formula  functional  remark  B-B distance in the transition state (breaking bond) [Å]  net Bader charge on the adsorbate in the transition state [e]  zero-point correction to the forward barrier [eV]
loss of one B atom from adsorbed BBB to the Ir(211) surface, leaving B2* and B*  rev-vdW-DF2  the saddle has no imaginary mode on a rigid slab; the surface itself rearranges; the barrier may be too low, as DFT didn't follow the whole path  2.70  0.99  -0.02